surface reaction CH₃CH₂C(O)CHCHCHCH(ads) + O(ads) → CH₃CH₂C(O)CHCHCHC(ads) + OH(ads) on Ru(0001) by RPBE//rev-vdW-DF2 -> activation barrier from reactants adsorbed at infinite separation 1.54 eV
the reaction TiBr4* + AlI2* → AlBrI2* + TiBr3* on Al-terminated Al3Ti(110) by r2SCAN+rVV10//rev-vdW-DF2 (remark: the same calculation in rev-vdW-DF2 missed its lab check; may include the slab's own magnetism; the program warned about an electronic state; further bonds break past the saddle) -> activation barrier from reactants adsorbed at infinite separation 0.29 eV
the reaction CH3C(O)O* + O* → CH2C(O)O* + OH* on Mo(321) by optB88-vdW//rev-vdW-DF2 (remark: the same calculation in rev-vdW-DF2 missed its lab check) -> activation barrier from reactants adsorbed at infinite separation 1.27 eV
the reaction CHCHCHCHCCHO* + O* → CCHCHCHCCHO* + OH* on Ir(211) by optB88-vdW//rev-vdW-DF2 (remark: the same calculation in rev-vdW-DF2 missed its lab check; a much lower path may exist) -> activation barrier from reactants adsorbed at infinite separation 2.36 eV
reaction Rh(C2H4)2(Cp)* + H* → Rh(C2H4)2* + CpH* on Rh(211) by r2SCAN+rVV10//rev-vdW-DF2 (remark: the same calculation in rev-vdW-DF2 missed its lab check; only an estimate, as no saddle converged; the slab's lower magnetic state isn't used) -> activation barrier from reactants adsorbed at infinite separation 0.86 eV
surface reaction CH₃C(O)NCH(ads) + O(ads) → CH₃C(O)NC(ads) + OH(ads) on Co(0001) by optB88-vdW//rev-vdW-DF2 (remark: the same calculation in rev-vdW-DF2 missed its lab check; a lower path, on which other bonds change too, may exist) -> activation barrier from reactants adsorbed at infinite separation 1.49 eV
step RhF* + H* → Rh* + HF* on the Al/Rh-terminated RhAl(110) surface by RPBE//rev-vdW-DF2 (remark: the saddle is only one stage's, and another may be higher; DFT didn't follow the whole path) -> activation barrier from reactants adsorbed at infinite separation 0.66 eV
Cu(111) surface reaction H* + Zn(C₂H₅)* → C₂H₆* + Zn* by optB88-vdW//rev-vdW-DF2 (remark: the same calculation in rev-vdW-DF2 missed its lab check) -> activation barrier from reactants adsorbed at infinite separation 1.48 eV